When the band of the O-H stretch of weakly hydrogen-bonded OH bonded to Si (3 modes per cell) at the reacting site before the step O-HfBr3* + H2O → O-HfBr2(OH)* + HBr (earlier: HfBr4 binds at O-H and loses Br as HBr) on α-cristobalite SiO2(101) with 4.9 single silanols per nm² (1.6 nm² cell) is calculated with rev-vdW-DF2 (remark: not checked against measurements), the infrared intensity (per cell, field normal to the surface) is 96 km/mol.